{"formula": "Ag4TiTe4", "sg": "I-42m", "case": "-1.5% biaxial strain in the (110) plane", "xc": "PBEsol", "min. optical phonon freq. at Γ (imag. as negative) [cm⁻¹]": 31.58}